Simulation summary

[r2SCAN+rVV10] TiN(111), with a full layer of O in the places of the next N, and H on one O in three, surface Ti atom (bonded to 3 O and H, and to Cl of the adsorbate; 0.6 Å above the adsorbate-free surface's top heavy atom) beside intact adsorbed TaCl5, coverage 1.08 per nm² (remark: an idealized termination; a bond of the surface opens): shortest Ti–O bond length = 1.82 Å, longest Ti–O bond = 1.84 Å, d_Ti-H = 1.96 Å, r(Ti_surf–Cl_ads) = 2.40 Å